Computed values

Bi2LaO4Br [P4/mmm, No. 123], uniaxially strained by -1.6% along [100] / r²SCAN+D3(BJ)-ATM / ε(0) 29
Nb [R-3m] / PBEsol+DMFT / maximum dynamically screened moment of a d shell in the paramagnetic state 0.141 μ_B / largest instantaneous d-shell moment m_inst 1.740 μ_B / QP mass enhancement 1.115
magnesium hexafluorogermanate [Fm-3m, No. 225] / PET-MAD-S 1.6 (machine-learned potential) / bulk modulus 88 GPa
ordered Sc3Si0.5Ge0.5C [Fm-3m, No. 225] / SevenNet-0 (machine-learned potential) / polycrystalline transverse sound velocity 3.041 km s⁻¹ / Debye temperature from elastic constants 394.2 K